First-principles data

With OFR2, we obtain for Zr4Si4Te2SeS (I4mm) a mixing enthalpy with respect to P4mm Zr2Si2TeSe and P4mm Zr2Si2TeS of 2.459 meV per atom.